Computed values

| formula | symmetry | case | theory | remark | result |
|---|---|---|---|---|---|
| GeSi<sub>2</sub> | #55 | - | HSE06 | - | calculated least direct gap 1.55 eV; calculated band gap with spin-orbit coupling 1.45 eV |
| Na4Ag4GaAl7O16 | P1 | (011) surface | r2SCAN | may be polar | surface energy 1.32 J/m2 |
| PtSr<sub>2</sub>GeO<sub>6</sub> | #148 | - | r2SCAN | - | formation energy -2.03 eV/atom |
| W<sub>3</sub>TeSe<sub>5</sub> | #36 | - | r2SCAN+rVV10 | - | energy of the cheapest swap of two unlike atoms 8.06 eV |